{"formula": "monoclinic hafnium oxide", "sg": "No. 14", "case": "substitutional silicon impurity at the hafnium site, total spin moment of 1 μB in the -1 charge state and 0 μB in the -2 charge state", "xc": "HISS", "remark": "such values missed their lab check", "vertical electron photoionization energy of the defect in charge state -2 [eV]": 2.13}